DFT results

crystal	space group	system	method	remark	result
ordered MnAs0.5P0.5	P-6m2	-	r2SCAN with spin–orbit coupling	-	Mn orbital moment for magnetization along the c axis 0.011 μ_B; As orbital moment for magnetization along the c axis 0.004 μ_B; m_orb(Mn) for M ∥ [120] 0.015 μ_B; m_orb(As) for M ∥ [120] 0.005 μ_B
AgScP2Se6	P-31c	-	r2SCAN with spin–orbit coupling	-	undoped Seebeck coefficient at 900 K 7 μV/K
2H-WSe2	P63/mmc	-	HSE06 with spin–orbit coupling	-	intrinsic electrical conductivity divided by the relaxation time at 600 K 1.3e-05 ×10¹⁸ per Ω m s
a-N18.18O45.45Si36.36	-	Cl substituting for N (ClN), mean over sites, Fermi level at the valence band's top, against Cl2 molecules and N2 molecules	HSE	this method failed its lab check in oxides; a learned potential made the glass; HSE06 spreads holes too much in silica; a lower structure may be missing; the carrier often lies away from the defect	formation energy of the +1 charge state 1.36 eV; formation energy of the 0 charge state 2.51 eV
CoAsO4	C2/m	-	r2SCAN+U+rVV10 and r2SCAN+U	-	electron effective mass including polaronic renormalisation 1.9 m0; hole polaron effective mass 8.6 m0
SrCa3	C2/m	-	r²SCAN	-	(ρλ)_max (worst transport axis) 129 ×10⁻¹⁶ Ω m²
tetragonal WO3(001)/rhombohedral Bi2Te3(0001)	-	-	r2SCAN+rVV10 with HSE06 band edges	-	valence band offset of the film with respect to the substrate -2.40 eV; conduction band offset of the film with respect to the substrate -0.82 eV
Rb3Ce3USe8	R-3m	-	r2SCAN+rVV10	-	ΔHf -1.91 eV atom⁻¹
Co2VGa	P4/mmm	-	r2SCAN with spin–orbit coupling	-	magnetocrystalline anisotropy K 0.090 MJ/m³; E_MAE 0.013 meV per magnetic atom; μ₀H_a 0.42 T; magnetic hardness parameter κ 0.63; theoretical maximum energy product 57 kJ/m³
ScZrIr	Pnma	193Ir Mössbauer spectrum	r²SCAN	-	ΔEQ(Ir) 3.17 mm/s; EFG Vzz (Ir) 20.4 ×10²¹ V/m²; (Vxx − Vyy)/Vzz at the Ir site 0.21
CaBi2Te4	R-3m	-	r2SCAN with spin–orbit coupling	The undoped crystal's own electrons and holes change the coefficient by 10 μV/K or more up to 10¹⁸ per cm³ at 300 K, up to 10¹⁹ at 600 K and up to 10²⁰ at 900 K, and the second set's often at heavier doping and lower temperature too. Those values, of which some even have their sign reversed, hang on the gap, and on giving electrons and holes the same relaxation time. r2SCAN usually makes a gap too narrow. HSE06 gives these bands a gap of 0.16 eV	c-axis Seebeck coefficient αc (undoped, T = 600 K) -13 μV/K; c-axis Seebeck coefficient αc (undoped, T = 900 K) 51 μV/K
K2MgPaS4	P2/m	-	r2SCAN+rVV10	-	theoretical bandgap energy 0.42 eV